[WC] TiNiCdTe4, free-standing 2D crystal (remark: doubtful): work function = 4.66 eV
[MACE-MPA-0 (machine-learned potential)] SnTiBa2O6 (space group P4/mmm): lowest optical phonon at the zone centre (negative if imaginary) = -289.9 cm⁻¹
[PBE+D3(BJ)] SnVS4 (space group P-3m1): lattice constant a = 3.473 Å, lattice constant c = 11.26 Å, density = 4.204 g/cm³, mean distance to the nearest neighbour = 2.470 Å, shortest distance from S to its first shell of neighbours = 2.408 Å, longest distance from S to its first shell of neighbours = 2.532 Å
[SCAN] ordered Mg0.75Zn0.25O (space group Cmmm): calculated smallest direct gap = 3.917 eV